First-principles data

* InSb₃S₆ in P2₁/m, No. 11: HSE06 + spin-orbit coupling S (undoped, τ ∝ 1/DOS, 900 K) -862 μV K⁻¹